Calculated properties

| formula | space group | method | result |
|---|---|---|---|
| Cu2MgP2 | P-3m1, #164 | r2SCAN | interband contribution to ε2 at 0.5 eV 40; interband contribution to ε2 at 0.75 eV 29; interband contribution to ε2 at 1 eV 18; interband contribution to ε2 at 1.25 eV 13; interband contribution to ε2 at 1.5 eV 9.7; interband contribution to ε2 at 2 eV 3.5 |
| LaPdSn5 | P4/mmm | r2SCAN | Vzz at the La nucleus 3.34 ×10²¹ V/m²; ηQ(La) 0.00; size of the La NMR quadrupolar coupling CQ 16.6 MHz; La NQR frequency ν_NQR (highest line) 3.57 MHz; Vzz at the Pd nucleus 0.19 ×10²¹ V/m²; ηQ(Pd) 0.00 |
| Fe3Sb4O6F6 | R3m, #160 | r2SCAN+U | dE_g/dP -54.1 meV/GPa; computed V(dE_g/dV) 3.96 eV; computed direct-gap volume deformation potential aV 3.96 eV; volume dependence of the magnetic moment, ∂ln m/∂ln V 0.04; K 73.1 GPa |
| Ca2CrO7P | Cm, #8 | r2SCAN+U | dE_g/dP -4.5 meV/GPa; computed V(dE_g/dV) 0.38 eV; computed direct-gap volume deformation potential aV 0.18 eV; volume dependence of the magnetic moment, ∂ln m/∂ln V 0.18; K 84.7 GPa |
| NiLiN | Pmc21, #26 | HSE06 | max abs(m) in Ni atomic spheres 1.22 μ_B |
| LaCuGa | Pnma | r2SCAN | Vzz at the La nucleus 10.1 ×10²¹ V/m²; ηQ(La) 0.53; size of the La NMR quadrupolar coupling CQ 50.4 MHz; La NQR frequency ν_NQR (highest line) 10.5 MHz; Vzz at the Cu nucleus 1.85 ×10²¹ V/m²; ηQ(Cu) 0.22 |
| AuRh2CoSc4 | R-3m, #166 | r2SCAN | net magnetization 0.00 μB per atom |
| MnNbF6 | Fm-3m | r2SCAN+U | dE_g/dP -13.0 meV/GPa; computed V(dE_g/dV) 0.98 eV; computed direct-gap volume deformation potential aV 0.95 eV; volume dependence of the magnetic moment, ∂ln m/∂ln V 0.10; K 75.2 GPa |
| Sr2AgGa3Al4 | P-4m2 | r2SCAN | N(EF) 0.24 per eV per atom |
| GaAg5Cl8 | I-4, #82 | r2SCAN+rVV10 | E_f -0.79 eV/atom |
| AgRhO3 | Pmma | r2SCAN | average volume per atom 11.6 Å³/atom |
| CrLiKO4 | Pna21, #33 | r2SCAN shifted to the HSE06 gap | refractive index for 589 nm light polarised parallel to the a-axis 1.91; refractive index along the b axis at 589 nm 1.92; index of refraction for c-polarized light (589 nm) 1.91 |
| RhTlKF6 | P312, #149 | r2SCAN | largest on-site spin moment (sphere-integrated) 0.32 μ_B |
| AuLaAsF | P4/nmm, #129 | r2SCAN | average volume per atom 19.0 Å³/atom |
| Mo3Ta | Immm, #71 | r2SCAN | interband contribution to ε2 at 0.5 eV 44; interband contribution to ε2 at 0.75 eV 29; interband contribution to ε2 at 1 eV 34; interband contribution to ε2 at 1.25 eV 35; interband contribution to ε2 at 1.5 eV 32; interband contribution to ε2 at 2 eV 27 |
| In3Ga2Bi2 | C2/m | r2SCAN+rVV10 | R(450 nm) 76 %; R(550 nm) 75 %; R(633 nm) 75 %; R(650 nm) 75 % |